Simulation summary

Compound	Space group	System	Method	Longitudinal stiffness coefficient C<sub>nnnn</sub> along the plane normal n [GPa]
Ba1 O3 Sn1	Pm-3m	decohesion between adjacent (110) planes, cubic perovskite structure, cleavage dividing the atoms of one atomic plane between the two halves, O-terminated on both surfaces	r2SCAN	296